Simulation summary

HSE06 predicts that BaSrO4 in Cmmm (+0.5% biaxial strain in the (100) plane) has a theoretical energy band gap of 4.2 eV.
r2SCAN+D3(BJ) predicts that NbOCl2Br in C2/m, #12 has a theoretical energy band gap of 2.5 eV.
HSE06 predicts that Cu2ZnSiSTe3 in Cm has a theoretical energy band gap of 1.2 eV.
rSCAN predicts that LaHS2 in P21/m, #11 (-3% uniaxial strain along [100], other dimensions held) has a theoretical energy band gap of 2.7 eV.
PBEsol+D3(BJ) predicts that Na2CdSnBr6 in R3, #146 has a theoretical energy band gap of 2.1 eV.
HSE06 gives In3NAsSb in P3m1 (-1% uniaxial strain along [1-100]) a theoretical energy band gap of 0.0 eV.
CAM-B3LYP predicts that Sr2ScAgO4 in P4/mmm, #123 has a theoretical energy band gap of 6.3 eV.
B1WC predicts that rocksalt aluminium nitride (-1% biaxial strain in the (110) plane) has a theoretical energy band gap of 5.9 eV. When unstrained AlN (2H, P63mc) is measured, the band gap is 6.2 eV (direct).
mBJ predicts that B7N4P3 in I-4m2, #119 has a theoretical energy band gap of 1.7 eV.
GW (G0W0 from r2SCAN) gives NiO2F2 in P-1 (on the lattice of PdO2F2) a theoretical energy band gap of 2.4 eV.
DD-r2SCANH gives NaCaAlH6 in F-43m, #216 (on the lattice of NaSrAlH6) a theoretical energy band gap of 4.4 eV.
HSE06 predicts that YNiGa in P63/mmc, #194 has a theoretical energy band gap of 0.0 eV.
HSE06 gives Y2Si3 in Fdd2, #43 a theoretical energy band gap of 0.0 eV.
SCAN gives Zr2AlC MAX phase a theoretical energy band gap of 0.0 eV.
HSE06 gives Mg3ZnSe3Te in Pm, #6 (on the lattice of Cd3ZnSe3Te) a theoretical energy band gap of 2.5 eV.
HSE12s+SOC gives MoRu in P21/m a theoretical energy band gap of 0.0 eV. Experimentally, Mo0.5Ru0.5 (alloy) has a band gap of 0 eV (a metal, no gap).
WC gives GeTe2 in P-3m1 (on the lattice of PtTe2) a theoretical energy band gap of 0.0 eV. Experimentally, GeTe2 (phase not stated) has an optical gap of 0.7 eV (film, crystallised by annealing at 200 C, 100 nm thick, Tauc plot).
SCAN+rVV10 predicts that Ti2CuAl3 in R-3m, #166 has a theoretical energy band gap of 0.0 eV.
HISS predicts that V2Mn in I4/mmm, #139 has a theoretical energy band gap of 0.0 eV.
HSE06 predicts that Cs2Na2Mg4As3P in I4mm, #107 (at 4 GPa) has a theoretical energy band gap of 1.7 eV.
HSE06 predicts that tetragonal perovskite lead(II) titanate (+1.5% shear strain between [110] and [001]) has a theoretical energy band gap of 3.2 eV.
r2SCAN predicts that AlIn3P3Sb in Pm, #6 has a theoretical energy band gap of 0.6 eV.
r2SCAN-L predicts that KTiO3 in C2/m, #12 (on the lattice of KHfO3) has a theoretical energy band gap of 1.6 eV.
HISS gives Mo4SnPN2 in P-6m2, #187 (on the lattice of Ti4SnPN2) a theoretical energy band gap of 0.0 eV.